hydroxylated monoclinic HfO2(-111), with 2.3 terminal OH and 2.3 bridging OH per nm², reaction BuSH → SBu* + H* (by S-H scission; BuSH = butanethiol), 1.31 nm² cell, gas at 10 Pa by transition-state theory on rev-vdW-DF2//r²SCAN+rVV10 (remark: this method missed its lab check on sticking probabilities; the product can fall back, so it assumes a further step that takes 1 s; with estimated vibrations) → log10 of the net rate per site in s⁻¹, ignoring competing reactions (150 °C) -3.1, log10 of the net rate per site in s⁻¹, ignoring competing reactions (250 °C) -5.2, log10 of the net rate per site in s⁻¹, ignoring competing reactions (350 °C) -6.7, log10 of the net rate per site in s⁻¹, ignoring competing reactions (450 °C) -7.7